DFT results

Rb2AgBiCl6 (space group No. 225) by SCAN → electron effective mass m* 0.38 m0
K2Te (space group Fm-3m), +2% uniaxial strain along [001], other dimensions held by DFT (PBEsol) → electron effective mass m* 0.29 m0
CdTe, at 1.5 GPa by DFT (PBEsol) → electron effective mass m* 0.06 m0 [measured: CdTe (F-43m) at ambient pressure: electron mass = 0.11 m_e (density-of-states)]
NaN3 (space group R-3m) by DFT (r2SCAN) → electron effective mass m* 1.49 m0
InBr (space group Cmcm) by DFT (PBEsol) → electron effective mass m* 0.19 m0
rock-salt SrSe, +0.75% uniaxial deformation along [001] by WC (remark: doubtful) → electron effective mass m* 0.37 m0
cristobalite-type BAsO4 by DFT (PBEsol) → electron effective mass m* 0.68 m0
ZnSiN2 (space group P3m1) by SCAN → electron effective mass m* 0.26 m0
ordered ZnS0.5Te0.5 (space group No. 115), ε_biax = +3.6% in the (001) plane, all other strains zero by DFT (PBEsol) → electron effective mass m* 0.10 m0
B1 NaF, at 4.5 GPa by DFT (PBEsol) → electron effective mass m* 0.55 m0
SiSe2 (space group No. 92) by DFT (PBEsol) → electron effective mass m* 0.51 m0
wolframite InTaO4 (space group No. 13) by AM05 → electron effective mass m* 1.00 m0
Na2HI (space group P4/mmm) by DFT (PBE) (remark: doubtful) → electron effective mass m* 0.34 m0
CaMgS2 (space group No. 123) by PBEsol+D3(BJ) → electron effective mass m* 0.33 m0
HgMgS2 (space group R3m) by GLLB-SC → electron effective mass m* 0.16 m0
InGa2P3 (space group I-4m2) by DFT (PBEsol) → electron effective mass m* 0.10 m0